Computed values

| Formula | Case | Theory | Remark | Result |
|---|---|---|---|---|
| N on O's site near the interface of Al2O3 on GaN(0001) | 4.6 Å into the amorphous Al2O3 from interface 2, the N face, (000-1), of GaN against Al2O3, at a site bonded to 3 Al | HISS | one site in one model; the same calculation in HSE06 missed its lab check | thermodynamic charge-state transition energy (+1/0) from the valence band top of GaN 1.46 eV; thermodynamic charge-state transition energy (0/-1) from the valence band top of GaN 2.23 eV |
| a Ga vacancy near the interface of pseudomorphic Al0.25Ga0.75N on GaN(0001) | 1.0 Å into the GaN from interface 1, the Ga face, (0001), of GaN against Al0.25Ga0.75N, at a site bonded to 4 N | HSE06 | one site in one model; this method missed its lab check | thermodynamic charge-state transition energy (0/-1) from the valence band top of GaN 1.38 eV; E_CBM(GaN) − ε(0/-1) 1.83 eV; thermodynamic charge-state transition energy (0/-1) from the valence band top of Al0.25Ga0.75N 1.60 eV; E_CBM(Al0.25Ga0.75N) − ε(0/-1) 2.11 eV; thermodynamic charge-state transition energy (-1/-2) from the valence band top of GaN 1.81 eV; E_CBM(GaN) − ε(-1/-2) 1.40 eV |
| Ga dangling bond with three N back-bonds plus an added S atom near the interface between SiO2 and the polar faces of GaN | depth 0.7 Å in the GaN, Ga-polar (0001) face against SiO2, interface 1 | TASK | one site in one model; a metastable level in HSE06; a lower structure may be missing; the passivant also bonds to other atoms; the same calculation in HSE06 missed its lab check | thermodynamic charge-state transition energy (+1/0) from the valence band top of GaN 1.51 eV; thermodynamic charge-state transition energy (0/-1) from the valence band top of GaN 0.94 eV |
| near-interface N vacancy in Al2SiO5/GaN(0001) | depth 1.5 Å in the GaN, Ga-polar (0001) face against Al2SiO5, interface 1 | TASK | one site in one model; the defect moves or rebonds away from this site; the same calculation in HSE06 missed its lab check | thermodynamic charge-state transition energy (+1/-1) from the valence band top of GaN 2.58 eV |
| an N vacancy with added S near the interface of Si3N4 on the polar faces of GaN | 1.4 Å into the GaN from interface 1, the Ga face, (0001), of GaN against Si3N4 | HSE06 | one site in one model; one charge is only metastable; this method missed its lab check | thermodynamic charge-state transition energy (+1/-1) from the valence band top of GaN 3.91 eV |